We ran r2SCAN+rVV10 on the point defect Zr_{i} (q = 0) in NaCuZr2F11 (P-1) (30-atom supercell, elemental reference states) (remark: doubtful: it includes the strain energy of another functional's geometry) and found that its formation energy is -3.19 eV.

When the point defect Ga_{Cu} (q = 0) in CuGaSn2O6 (R3) (40-atom supercell, elemental reference states) is calculated with PBEsol, the formation energy is -1.39 eV.

When a neutral N vacancy (site 1 of 3) in In4N3P (Pm) (32-atom cell, from the pure elements) is calculated with r²SCAN, the formation energy is 1.13 eV.

When the point defect Vac_{Cu} (q = 0) in Pt2CuZn (R-3m) (36-atom supercell, elemental reference states) is calculated with PET-OMAD-S (machine-learned potential), the formation energy is 1.10 eV.

When the point defect Vac_{Tl} (q = 0) in Lu5Tl3 (P63/mcm) (32-atom supercell, Tl-rich conditions) is calculated with r²SCAN, the formation energy is 2.26 eV.

When the point defect Vac_{Ge} (q = 0) in Ba2ZrGeO6 (Fm-3m) (40-atom supercell, elemental reference states) is calculated with PET-OMat-S (machine-learned potential), the formation energy is 10.33 eV.

When the point defect Vac_{Ti} (q = 0) in TiNb5C3 (R3) (36-atom supercell, elemental reference states) is calculated with r2SCAN+D3(BJ)+SOC (remark: doubtful: it includes the strain energy of another functional's geometry), the formation energy is 5.47 eV.

We ran SCAN+rVV10 on the point defect Mo_{Ru} (q = 0) in Mo5RuIrAl (Pmm2) (32-atom supercell, elemental reference states) (remark: doubtful: it includes the strain energy of another functional's geometry) and found that its formation energy is 0.00 eV.

When the point defect Vac_{Nb} (q = 0) (site 1 of 5) in Nb14WZn (P4/mmm) (32-atom supercell, elemental reference states) is calculated with r²SCAN, the formation energy is 2.60 eV.

We ran r²SCAN on the point defect Zn_{La} (q = 0) (site 1 of 2) in LaZnAl (Imm2) (24-atom supercell, elemental reference states) and found that its formation energy is 2.21 eV.

We ran PBEsol on the point defect Se_{i} (q = 0) in ZnIn3AsSe4 (P1) (36-atom supercell, elemental reference states) and found that its formation energy is 1.37 eV.

We ran MACE-MPA-0 (machine-learned potential) on the point defect In_{i} (q = 0) in ordered MgIn4.5Ga0.5 (P4/mmm) (24-atom supercell, elemental reference states) and found that its formation energy is 0.52 eV.

We ran r²SCAN on the point defect Vac_{Tl} (q = 0) in TlGaF6 (R-3) (32-atom supercell, elemental reference states) and found that its formation energy is 12.12 eV.

When the point defect Vac_{Mg} (q = 0) (site 3 of 5) in Mg14InSn (P4/mmm) (32-atom supercell, elemental reference states) is calculated with HSE06 (remark: doubtful: it includes the strain energy of another functional's geometry), the formation energy is 0.61 eV.

When the point defect Vac_{Fr} (q = 0) in FrK2NbO4 (I-42m) (32-atom supercell, elemental reference states) is calculated with HSE06 (remark: doubtful: it includes the strain energy of another functional's geometry), the formation energy is 4.60 eV.

We ran SevenNet-0 (machine-learned potential) on the point defect Vac_{Mg} (q = 0) in MgB2C2 (Pnnm) (60-atom supercell, elemental reference states) and found that its formation energy is 1.03 eV.

When a neutral Se vacancy in W2SeTe3 (P-6m2) (48-atom cell, from the pure elements) is calculated with PET-OMat-S (machine-learned potential) (remark: doubtful: it includes the strain energy of another functional's geometry), the formation energy is 3.44 eV.

When the point defect Pd_{In} (q = 0) in Ba2Pd3In (R-3m) (24-atom supercell, elemental reference states) is calculated with SevenNet-0 (machine-learned potential), the formation energy is 0.17 eV.

We ran HSE06+D3(BJ) on the point defect S_{Se} (q = 0) (next to 3 Mo) in WMo3S4Se4 (P-6m2) (36-atom supercell, elemental reference states) (remark: doubtful: it includes the strain energy of another functional's geometry) and found that its formation energy is -0.39 eV.

When the point defect S_{Se} (q = 0) (next to 3 Hg and 1 Zn) in HgZn2SSe2 (P3m1) (24-atom supercell, elemental reference states) is calculated with AM05 (remark: doubtful: it includes the strain energy of another functional's geometry), the formation energy is -0.03 eV.

We ran r²SCAN on a neutral O interstitial in Y6In2CO (Fm-3m) (30-atom cell, from the pure elements) and found that its formation energy is -4.07 eV.

When the point defect Vac_{N} (q = 0) (next to 1 B) in Al3BN2P2 (P3m1) (32-atom supercell, elemental reference states) is calculated with HSE06 (remark: doubtful: it includes the strain energy of another functional's geometry), the formation energy is 4.93 eV.

We ran PBEsol on the point defect Vac_{K} (q = 0) in ordered K0.4Li0.6I (C2/m) (30-atom supercell, elemental reference states) and found that its formation energy is 3.97 eV.

When the point defect As_{Al} (q = 0) (site 2 of 2) in ordered AlAs0.25Sb0.75 (I-42m) (32-atom supercell, elemental reference states) is calculated with r2SCAN+rVV10, the formation energy is 1.86 eV.

When a neutral C interstitial in Fe3Sn7 (Im-3m) (40-atom cell, Sn-rich) is calculated with HSE06 (remark: doubtful: it includes the strain energy of another functional's geometry), the formation energy is 2.14 eV.

We ran AM05 on the point defect Vac_{In} (q = 0) in Mg3La3AuIn2 (P31m) (27-atom supercell, elemental reference states) (remark: doubtful: it includes the strain energy of another functional's geometry) and found that its formation energy is 2.07 eV.

When the point defect Po_{i} (q = 0) in RbIrPoO6 (P312) (27-atom supercell, elemental reference states) is calculated with LDA (remark: doubtful: it includes the strain energy of another functional's geometry), the formation energy is 0.07 eV.

We ran OFR2 on the point defect Pd_{i} (q = 0) in CaLaPd5As2 (P4/mmm) (36-atom supercell, elemental reference states) (remark: doubtful: it includes the strain energy of another functional's geometry) and found that its formation energy is 1.20 eV.

We ran N12 on the point defect Vac_{Ru} (q = 0) in Ca3Ru4Ge4 (I-43m) (44-atom supercell, elemental reference states) (remark: doubtful: it includes the strain energy of another functional's geometry) and found that its formation energy is 1.22 eV.

We ran PBEsol on the point defect Vac_{Al} (q = 0) in Sc2Mn3Al (R-3m) (24-atom supercell, elemental reference states) and found that its formation energy is 2.86 eV.

We ran r²SCAN on a neutral S vacancy (site 2 of 2) in Cd3S2Te (P63mc) (48-atom cell, from the pure elements) and found that its formation energy is 3.09 eV.

When a neutral Na vacancy in NaPSe3 (P-1) (30-atom cell, from the pure elements) is calculated with PET-OMAD-S (machine-learned potential), the formation energy is 2.54 eV.